Within PBE, BaBeAsH (space group P4/nmm) (no spin) is found to have a density of 4.76 g/cm³ and a cohesive energy of 3.30 eV/atom.